Simulation summary

## NH2/NH-terminated amorphous Si3N4 (4.3 NH2/nm², 4.3 NH/nm²), 1,3-dimethylimidazol-2-ylidene adsorbed, 10 Pa gas pressure, 1.16 nm² cell
transition-state theory on rev-vdW-DF2//r2SCAN+rVV10 results
remark: not checked against measurements; one patch of a glass that a learned potential made; the slab has a lower form
log10(equilibrium coverage) of the molecularly adsorbed species at 250 °C, as a fraction of sites and with reactions neglected: -4.5